CuAsTe (Pnma) by AM05 -> N(E) within ~0.4 eV of EF 0.210 states/eV per atom
YPd2Al (P63/mmc), pressurized to 3 GPa by optB86b-vdW -> average volume per atom 18 A^3/atom